DFT results

r²SCAN run on alpha-quartz SiO₂, P-for-Si substitution paired with a N-for-O substitution, charge 0, C1 symmetry, atom: the defect's N, with 1 P and 1 Si as neighbours finished: bond angle P-N-Si = 141 degrees